O₅Pb₃Si in I4/mcm by MACE-MPA-0 (machine-learned potential) (remark: without LO-TO splitting) => highest zone-center phonon 813 cm-1